Computed values

cubic BAs (space group No. 216), H_i–As_B center, charge +1, atom: As with 1 H at 1.53 Å, 3 B at 2.05 Å and 1 As at 2.57 Å, bonded to the defect's own As / HSE06 ΔSCF on r2SCAN geometries (remark: such values missed their lab check; one k-point can split like atoms by about 0.3 eV) / ΔEB(As 3d) relative to the perfect crystal 0.21 eV
As-terminated In0.5Ga0.5As(001)/Al2O3 heterostructure, As atom (bonded to 1 H at 1.51 Å, 1 Al at 2.45 Å, 1 Ga at 2.53 Å and 1 In at 2.66 Å; bonded to the added H; 1.4 Å into the In0.5Ga0.5As from the interface) at a regular As-As bond with added 2 H (charge +2; 1.1 Å into the In0.5Ga0.5As from the interface) in a stack / HSE06 ΔSCF (remark: atoms' shifts narrowly missed their lab check; one small model of the interface; the alloy is an ordered stand-in; atoms move off their sites) / As 3d binding energy shift with respect to the same atom without the defect 0.81 eV
zinc-blende GaAs (space group No. 216), Se_As–Ga_As center, charge -1, atom: As with 4 Ga at 2.43 to 2.48 Å, 4.0 Å from the defect / r2SCAN ΔSCF (remark: such values missed their lab check; one k-point can split like atoms by about 0.3 eV) / ΔEB(As 3d) relative to the perfect crystal -0.38 eV / As 3d initial-state CLS vs. defect-free bulk -0.37 eV / final-state contribution to the As 3d core-level shift relative to the perfect crystal -0.01 eV
Ga-terminated GaAs(001)/Al2O3 heterostructure, As atom (bonded to 3 Ga at 2.37 to 2.46 Å and 1 Mg at 2.50 Å; bonded to the added Mg; 2.2 Å into the GaAs from the interface) at a Ga dangling bond (backed by two As and one O) with Mg in place of the Ga (charge 0; at the interface) in a stack / r2SCAN ΔSCF on HSE06 geometries (remark: atoms' shifts narrowly missed their lab check; one small model of the interface; includes a wider rearrangement of the stack; atoms move off their sites; the defect has rebonded away from its first site) / As 3d binding energy shift with respect to the same atom without the defect -0.30 eV
CuAu-type InGaAs2, Zn_Ga–S_As center, In and Ga in alternate (001) planes (the real alloy is mostly random), charge 0, atom: As with 1 Ga at 2.46 Å, 1 Zn at 2.46 Å and 2 In at 2.60 Å, 2.5 Å from the defect / PBEsol ΔSCF on r2SCAN geometries (remark: such values missed their lab check; one k-point can split like atoms by about 0.3 eV) / ΔEB(As 3d) relative to the perfect crystal -0.22 eV